Calculated properties

DFT (r2SCAN) run on BaSrO4 (Cmmm) finished: static relative permittivity = 19
DFT-PBEsol run on GeSe2 (Pa-3) (remark: without LO-TO splitting) finished: highest optical phonon frequency at Γ = 232 cm-1